MACE-MPA-0+D3(BJ) (machine-learned potential) predicts that Si substituting for Cu in stannite Cu2HgSnSe4 in I-42m (1 in 8) has a substitution energy E_sub of 1.31 eV. r2SCAN gives ZrSnS4 in Imma an average volume per atom of 23.9 Å3/atom.